AlGaPt (F-43m) was studied in r2SCAN meta-GGA, where its reflectivity at 450 nm equals 49 %, its reflectivity at 550 nm equals 84 %, its reflectivity at 633 nm equals 88 % and its reflectivity at 650 nm equals 88 %. PuLi<sub>2</sub>RbCl<sub>6</sub> (R-3) was studied in r2SCAN+U, where its energy above hull (E<sub>hull</sub>) equals 34 meV per atom and its theoretical density equals 3.04 g/cm³. maghrebite (MgAl<sub>2</sub>(AsO<sub>4</sub>)<sub>2</sub>(OH)<sub>2</sub>·8H<sub>2</sub>O) was studied in r2SCAN meta-GGA, where its Al 3p electron count per atom (filled states) equals 0.7, its Al 3p-band center vs. VBM (occupied states) equals -4.18 eV, its H 1s electron count per atom (filled states) equals 0.4, its H 1s-band center vs. VBM (occupied states) equals -6.48 eV, its As 4s electron count per atom (filled states) equals 0.5 and its As 4s-band center vs. VBM (occupied states) equals -8.33 eV. Within r2SCAN meta-GGA, PtNi<sub>2</sub>Fe (I-4m2) is found to have a ⟨ε<sub>2</sub>^inter⟩ (800–2500 nm) of 36. Mg3Cu2Ga9 (Immm) was studied in r2SCAN meta-GGA, where its Drude plasma frequency equals 5.98 eV, its root mean square (RMS) electron velocity on the Fermi surface equals 9.39 ×10⁵ m/s, its ρλ equals 13.6 ×10⁻¹⁶ Ω m², its minimum plasma frequency equals 5.23 eV, its maximum plasma frequency equals 6.73 eV and its best-axis ρλ equals 11.0 ×10⁻¹⁶ Ω m². Ca2MgZnN (P4/mmm) was studied in r2SCAN meta-GGA, where its Ca 3d contribution to N(E<sub>F</sub>) in states per eV per Ca atom equals 0.42, its Zn 3d contribution to N(E<sub>F</sub>) in states per eV per Zn atom equals 0.003 and its N 2p contribution to N(E<sub>F</sub>) in states per eV per N atom equals 0.18. In<sub>2</sub>NiMg<sub>8</sub> (Immm) was studied in r2SCAN meta-GGA, where its nearest-neighbour Mg–Ni distance equals 2.52 Å, its nearest-neighbour Mg–In distance equals 3.00 Å and its minimum Mg–Mg interatomic distance equals 3.04 Å. The 121Sb Mössbauer spectrum of Yb<sub>8</sub>Ge<sub>3</sub>Sb<sub>5</sub> (I4/mmm) was studied in r2SCAN+rVV10, where its average isomer shift relative to InSb equals 1.31 mm/s. Within r2SCAN meta-GGA, CrV (Imma) is found to have an average Bader charge of V of 0.40 e and an average Bader charge of Cr of -0.40 e. Pt<sub>5</sub>Pd<sub>4</sub>Mo (P4/mmm) was studied in r2SCAN meta-GGA, where its nearest-neighbour Mo–Pt distance equals 2.73 Å, its minimum Pd–Pd interatomic distance equals 2.76 Å and its minimum Pt–Pt interatomic distance equals 2.76 Å. Ni<sub>2</sub>LaSbP (P4/nmm) was studied in r2SCAN meta-GGA, where its average Bader charge of La equals 1.56 e, its average Bader charge of Ni equals -0.19 e, its average Bader charge of Sb equals -0.49 e and its average Bader charge of P equals -0.69 e. Ni<sub>4</sub>Y<sub>3</sub>Ge<sub>4</sub> (Immm) was studied in r2SCAN meta-GGA, where its wavelength of the reflectance dip equals 440 nm and its reflectance at the dip minimum equals 32 %.